DFT results

crystal  space group  case  functional  conduction band minimum below the vacuum level [eV]  expt.
cubic diamond (C)  -  (111) face, 22.7 Å film, hydrogen-capped  PBE0@PBE  0.5  -
(110)-oriented anatase TiO2 surface  -  5.3 Å film  DFT (LDA)  4.7  TiO2 (anatase, I41/amd): electron affinity 4.1 eV (conduction band minimum relative to vacuum)
(11-20)-oriented In2CTe surface  #160  8.0 Å film  PBE+D3(BJ)  4.2  -
(010)-oriented ordered Hf0.5Zr0.5O2 surface  #7  5.2 Å film  DFT-PBEsol  3.4  -
Bi3SbSeTe5  Cm  (010) surface, 8.6 Å film  PBE+D3  4.1  -
(010)-oriented In3Ga2P3As2 surface  #44  4.0 Å film  DFT (LDA)  4.1  -
Ga6P3Sb2As  C2  (100) surface, 6.1 Å film  DFT-r2SCAN  4.7  -
Mg2Cd2HgS5  R3m  (11-20) surface, 8.2 Å film  PBE+D3  3.8  -
In4GaAlN6  Cm  (010) surface, 15.3 Å film  PBE0@PBE  4.0  -
α-cristobalite-like CO2  P41212  (100) surface, 8.2 Å film  HSE06@PBE  3.5  -
marshite (CuI)  -  (110) face, 4.2 Å film  HSE06+D3(BJ)  2.2  CuI (F-43m): electron affinity 3 eV
(11-20)-oriented 2H-SiC surface  -  9.2 Å film, hydrogen-capped  DFT-PBE  2.2  -